LiAgS (No. 216) (temperature: 300, carriers: holes, doping: 19) was studied in r²SCAN, where its electronic permittivity, as AMSET was given it equals 6.2, its static permittivity, as AMSET was given it equals 13.4, its polar phonon's effective energy equals 36 meV and its longitudinal modulus, as AMSET was given it equals 82 GPa.
Within perturbation theory (PBEsol), TlSmSe2 (No. 166) (temperature: 300, carriers: holes, doping: 19) is found to have an electronic permittivity, as AMSET was given it of 8.8.
cubic hafnium(IV) nitride (No. 220) (temperature: 300, bands: hse06, carriers: electrons, doping: 19) was studied in perturbation theory (r²SCAN), where its electronic permittivity, as AMSET was given it equals 10.1.
Within perturbation theory (r²SCAN), NaLiS (No. 129) (temperature: 300, bands: hse06, carriers: holes, doping: 19) is found to have an electronic permittivity, as AMSET was given it of 3.6.
Within perturbation theory (r²SCAN), Mg2SiO4 (Fd-3m) (temperature: 300, bands: hse06, carriers: electrons, doping: 19) is found to have an electronic permittivity, as AMSET was given it of 2.9.
Within perturbation theory (r²SCAN), Th3Sb4 (No. 220) (temperature: 600, bands: hse06, carriers: electrons, doping: 19) is found to have an electronic permittivity, as AMSET was given it of 26.2.
NaScS2 (No. 227) (temperature: 300, bands: hse06, carriers: holes, doping: 19) was studied in perturbation theory (r²SCAN), where its electronic permittivity, as AMSET was given it equals 5.6.
Ga2Al4O9 (No. 165) (temperature: 300, carriers: holes, doping: 19) was studied in r²SCAN, where its electronic permittivity, as AMSET was given it equals 3.4, its static permittivity, as AMSET was given it equals 11.3, its polar phonon's effective energy equals 90 meV and its longitudinal modulus, as AMSET was given it equals 437 GPa.
Hg2NbCl7 (No. 9) (temperature: 300, bands: hse06, carriers: holes, doping: 19) was studied in perturbation theory (r²SCAN), where its electronic permittivity, as AMSET was given it equals 4.5.
TlScS2 (No. 166) (temperature: 600, bands: hse06, carriers: electrons, doping: 19) was studied in perturbation theory (r²SCAN), where its electronic permittivity, as AMSET was given it equals 8.0.
Within perturbation theory (PBEsol), AgTmTe2 (No. 164) is found to have an electronic permittivity, as AMSET was given it of 15.4.
CuZnPS4 (No. 82) (temperature: 300, carriers: holes, doping: 19) was studied in r²SCAN, where its electronic permittivity, as AMSET was given it equals 6.2, its static permittivity, as AMSET was given it equals 8.5, its polar phonon's effective energy equals 31 meV and its longitudinal modulus, as AMSET was given it equals 89 GPa.
Within perturbation theory (r²SCAN), Li2MgS2 (No. 164) (temperature: 300, bands: hse06, carriers: holes, doping: 19) is found to have an electronic permittivity, as AMSET was given it of 4.2.
Within perturbation theory (r²SCAN), SrHgO2 (No. 166) (temperature: 300, bands: hse06, carriers: holes, doping: 19) is found to have an electronic permittivity, as AMSET was given it of 3.5.
Within perturbation theory (r²SCAN), Li6MgO4 (No. 137) (temperature: 300, bands: hse06, carriers: holes, doping: 19) is found to have an electronic permittivity, as AMSET was given it of 2.8.
Within perturbation theory (r²SCAN), CuBe2BS4 (Pmn21) (temperature: 300, bands: hse06, carriers: holes, doping: 19) is found to have an electronic permittivity, as AMSET was given it of 6.1.